Calculated properties

| Crystal | Space group | System | Theory | Result |
|---|---|---|---|---|
| trigonal HfZrSe4 | P-3m1 | +2.4% [1-100]/[11-20] shear strain | PBE+D3(BJ) | avg. NN distance rNN 2.667 Å; minimum distance from Zr to its nearest neighbors 2.674 Å; longest Zr–neighbour distance in the first coordination sphere 2.693 Å |
| niobium ditelluride | - | 2D form | DFT (PBEsol) | avg. NN distance rNN 2.786 Å; distance between the outermost atomic planes 3.690 Å; a 3.616 Å; ⟨dNN⟩ (Nb site, 6-fold coordination) 2.786 Å |